DFT results

Q: What does RPBE//r2SCAN+rVV10 give for the reaction Br(g) → Br(surface) on Br adsorbed on clean Rh(100), coverage 3.5 nm⁻² (surface unit cell of 1.15 nm²) (remark: r2SCAN+rVV10 missed its lab check)?
A: The mean reaction energy (from zero up to this coverage) is -2.94 eV.

Q: What does PBEsol ΔSCF on r2SCAN+rVV10 geometries give for an O atom (in C5H10O2; bonded to C, and to Si of the surface) of reacted tBuCOOH (turned into C6H13O2 (with CH3 from the slab, on Si)) on amorphous SiO₂ with surface densities of 2.1 OSi(CH3)3 and 2.1 OH per nm² (surface concentration Γ = 0.69 nm⁻²) (remark: not checked against measurements; one small patch, and a learned potential made the glass; the surface is metastable, as it has a lower form; other products may be lower)?
A: The core-level O 1s binding-energy shift (relative to O bonded to C in gaseous tBuCOOH) is -1.52 eV.

Q: What does PBEsol give for the band of the bend of OH bonded to two Zn (mixed with the bend of OH bonded to Ga and In; the lower in wavenumber of 2 such; one mode per cell) at the reacting site before the step O-H* + O-SiH2(NEt2)* → (O)2SiH2* + HNEt2 (earlier: SiH2(NEt2)2 binds at O-H and loses NEt2 as HNEt2) on amorphous InGaZnO₄ with 6.9 OH/nm² (1.2 nm² supercell) (remark: such values missed their lab check in r2SCAN+rVV10; one small patch, and a learned potential made the glass)?
A: The harmonic wavenumber is 732 cm-1.

Task: estimate the HSE06 result for Sc on the Zr site (Sc_{Zr}) in m-ZrO₂ (remark: a further charge may be stable; not checked against measurements).
Answer: highest stable charge 1 e and lowest stable charge -1 e